La-decorated O vacancy (2 La for 2 adjacent Hf) near the interface of m-HfO2(001) on a-SiO2, 0.7 Å into the monoclinic HfO2 from interface 1 by HSE06 (remark: one site in one model; involves a charge at which the stack's own anions bond to each other; this method missed its lab check) -> trap level Et(+2/0) above EV of monoclinic HfO2 0.53 eV